DFT results

Formula, Symmetry, System, Theory, Result
Ge₅S₂SeTe₂, Cm, "(010)-oriented surface, 4.0 Å film", r²SCAN, calculated band gap E_g 0.99 eV
magnesium hafnium arsenide MgHfAs₂, R3̄m, "(112̄0)-oriented surface, 7.6 Å film", r²SCAN, surface energy σ 1.07 J m-2